* gas-phase dissociative electron attachment e⁻ + Ru(allyl)I(CO) → RuI(CO) + allyl⁻: B2GP-PLYP-D3(BJ)//ωB97X-D3(BJ) (remark: not checked against measurements; a ground state's spin is unsure) reaction threshold energy from thermochemistry at 0 K 3.29 eV
* dissociative ionization of gas-phase ZnCl2(NH3) by electron impact to give ZnCl(NH3)⁺ + Cl + 2e⁻: PBE0-D3(BJ)//ωB97X-D3(BJ) (remark: not checked against measurements) reaction threshold energy from thermochemistry at 0 K 10.71 eV
* gas-phase dissociative ionization e⁻ + Al(Me-amd) → Al⁺ + Me-amd + 2 e⁻, Me-amd: N,N'-dimethylacetamidinato: CCSD(T)//ωB97X-D3(BJ) (remark: not checked against measurements) reaction threshold energy from thermochemistry at 0 K 10.38 eV
* gas-phase electron-impact dissociative ionization e + Co(SiH3)(CO)4 → Co(CO)4⁺ + SiH3 + 2e: B2GP-PLYP-D3(BJ)//ωB97X-D3(BJ) (remark: not checked against measurements; the double hybrid and the other functionals disagree; a ground state's spin is unsure) reaction threshold energy from thermochemistry at 0 K 12.05 eV
* electron-impact ion-pair formation from gas-phase GeCl(NH2)3 yielding GeCl(NH2)2⁺ and NH2⁻: CCSD(T)//ωB97X-D3(BJ) (remark: not checked against measurements) reaction threshold energy from thermochemistry at 0 K 9.84 eV
* the gas-phase dissociative ionization e⁻ + Et2S2 → CH3CH2SSCH2CH2 + H⁺ + 2 e⁻, parent molecule: diethyl disulfide: ωB97M-V//ωB97X-D3(BJ) (remark: not checked against measurements) reaction threshold energy from thermochemistry at 0 K 17.71 eV
* gas-phase dissociative ionization e⁻ + SeH(iPr) → Se(iPr) + H⁺ + 2 e⁻: CCSD(T)//ωB97X-D3(BJ) (remark: not checked against measurements) reaction threshold energy from thermochemistry at 0 K 16.83 eV
* gas-phase dissociative ionization e⁻ + AlMe(SiMe3) → Al(SiMe3)⁺ + CH3 + 2 e⁻: ωB97M-V//ωB97X-D3(BJ) (remark: not checked against measurements) reaction threshold energy from thermochemistry at 0 K 8.61 eV
* gas-phase dissociative ionization e⁻ + SnCl3(NHtBu) → SnCl3 + NHtBu⁺ (rearranged) + 2 e⁻: B2GP-PLYP-D3(BJ)//ωB97X-D3(BJ) (remark: not checked against measurements) reaction threshold energy from thermochemistry at 0 K 7.84 eV
* dissociative (e,2e) reaction of gas-phase WO2Br2 leading to neutral WO2Br and the Br⁺ ion: PBE0-D3(BJ)//ωB97X-D3(BJ) (remark: not checked against measurements) reaction threshold energy from thermochemistry at 0 K 15.75 eV
* the gas-phase dissociative electron attachment e⁻ + GaFBr2 → GaBr2⁻ + F: B2GP-PLYP-D3(BJ)//ωB97X-D3(BJ) (remark: not checked against measurements) reaction threshold energy from thermochemistry at 0 K 2.03 eV
* gas-phase dissociative electron attachment e⁻ + Ni(OMe)2 → Ni(OMe) + OCH3⁻: PBE0-D3(BJ)//ωB97X-D3(BJ) (remark: not checked against measurements) reaction threshold energy from thermochemistry at 0 K 2.22 eV